Task: estimate the GW (G0W0 from r2SCAN) result for Mg5NiO6 in C2/m, monoclinic.
Answer: calculated Eg 6.0 eV

Task: estimate the hybrid DFT (HSE06) result for C10H4F2 in P21/c.
Answer: calculated Eg 3.7 eV